{"compound": "HfW2TiO8(010) surface", "space_group": "Cmmm, orthorhombic", "system": "film 10.3 angstroms in thickness", "method": "GGA-PBE", "remark": "doubtful: it includes the strain energy of another functional's geometry", "surface formation energy [J/m2]": 0.96}
{"compound": "LaCuNCl(11-20) surface", "space_group": "R3m, rhombohedral", "system": "film 8.0 angstroms in thickness", "method": "PW91", "surface formation energy [J/m2]": 0.58}
{"compound": "alpha-ZrSi", "space_group": "Pnma", "system": "(010) surface, 7.5 Å film", "method": "DFT-LDA", "remark": "doubtful: it includes the strain energy of another functional's geometry", "surface formation energy [J/m2]": 2.14}
{"compound": "TiW", "space_group": "Cmmm", "system": "(010) surface, 9.1 Å film", "method": "GGA-PBE", "surface formation energy [J/m2]": 2.42}
{"compound": "HfSiO4(010) surface", "space_group": "Cmmm, orthorhombic", "system": "film 6.5 angstroms in thickness", "method": "PET-OMat-S+D3(BJ) (machine-learned potential)", "surface formation energy [J/m2]": 1.29}
{"compound": "D0a NbNi3(100) surface", "system": "film 6.3 angstroms in thickness", "method": "PET-OMat-S (machine-learned potential)", "surface formation energy [J/m2]": 2.23}
{"compound": "HfWO4(100) surface", "space_group": "I-4m2, tetragonal", "system": "film 8.1 angstroms in thickness", "method": "GGA-PBE", "surface formation energy [J/m2]": 0.88}
{"compound": "CoPtGe2(100) surface", "space_group": "Pmn21, orthorhombic", "system": "film 7.2 angstroms in thickness", "method": "GGA-PBE", "surface formation energy [J/m2]": 1.45}
{"compound": "C11b Cr2Al(100) surface", "space_group": "I4/mmm, tetragonal", "system": "film 7.3 angstroms in thickness", "method": "GGA-PBEsol", "remark": "doubtful", "surface formation energy [J/m2]": 3.14}
{"compound": "Cs2Pt3S2Se2(110) surface", "space_group": "Fmm2, orthorhombic", "system": "film 11.2 angstroms in thickness", "method": "r²SCAN", "remark": "doubtful: it includes the strain energy of another functional's geometry", "surface formation energy [J/m2]": 0.84}
{"compound": "zinc-blende GaP(110) surface", "system": "film 3.8 angstroms in thickness", "method": "SCAN", "remark": "doubtful: it includes the strain energy of another functional's geometry", "surface formation energy [J/m2]": 0.73, "experiment": "surface energy = 1.5 J/m² (single crystal, (110) face, indentation bend fracture)"}
{"compound": "Hf2W2N5(010) surface", "space_group": "C2/m, monoclinic", "system": "film 6.4 angstroms in thickness", "method": "rev-vdW-DF2", "remark": "doubtful: it includes the strain energy of another functional's geometry", "surface formation energy [J/m2]": 1.73}
{"compound": "θ-Al2Cu(101) surface", "space_group": "I4/mcm, tetragonal", "system": "film 11.3 angstroms in thickness", "method": "GGA-PBEsol", "surface formation energy [J/m2]": 1.34}
{"compound": "CuPt-ordered InGaP2(11-20) surface", "system": "film 8.0 angstroms in thickness", "method": "MACE-MPA-0 (machine-learned potential)", "surface formation energy [J/m2]": 0.56}
{"compound": "fcc Cu(001) surface", "system": "film 9.1 angstroms in thickness", "method": "EAM (force field)", "surface formation energy [J/m2]": 1.29, "experiment": "Cu (Fm-3m): mean surface energy = 1.725 J/m² (crystal-vapour)"}
{"compound": "CuZn(10-10) surface", "space_group": "R-3m, rhombohedral", "system": "film 3.8 angstroms in thickness", "method": "MACE-MPA-0 (machine-learned potential)", "surface formation energy [J/m2]": 1.00}
{"compound": "LaRu2P2", "space_group": "I4/mmm", "system": "(101) surface, 7.6 Å film", "method": "PET-MAD-S 1.6 (machine-learned potential)", "surface formation energy [J/m2]": 1.64}
{"compound": "Co2AgCu", "space_group": "Cm", "system": "(010) surface, 3.9 Å film", "method": "vdW-DF-cx", "remark": "doubtful: it includes the strain energy of another functional's geometry", "surface formation energy [J/m2]": 2.22}
{"compound": "alpha-PbO2-type GeO2", "space_group": "Pbcn", "system": "(010) surface, 8.1 Å film", "method": "GGA-PBEsol", "remark": "doubtful: it includes the strain energy of another functional's geometry", "surface formation energy [J/m2]": 1.59}
{"compound": "AgScS2(11-20) surface", "space_group": "R3m, rhombohedral", "system": "film 5.6 angstroms in thickness", "method": "MACE-MPA-0 (machine-learned potential)", "surface formation energy [J/m2]": 0.54}
{"compound": "PdNi", "space_group": "C2/m", "system": "(100) surface, 8.7 Å film", "method": "GGA-PBE", "surface formation energy [J/m2]": 1.53}
{"compound": "NbP(110) surface", "space_group": "I41md, tetragonal", "system": "film 8.2 angstroms in thickness", "method": "PET-OMAD-S (machine-learned potential)", "surface formation energy [J/m2]": 2.38}
{"compound": "SnGeO4(100) surface", "space_group": "Cmmm, orthorhombic", "system": "film 9.7 angstroms in thickness", "method": "GGA-PBE", "remark": "doubtful: it includes the strain energy of another functional's geometry", "surface formation energy [J/m2]": 1.05}
{"compound": "MgZnO2", "space_group": "P3m1", "system": "(11-20) surface, 4.9 Å film", "method": "PET-OMat-S (machine-learned potential)", "surface formation energy [J/m2]": 1.15}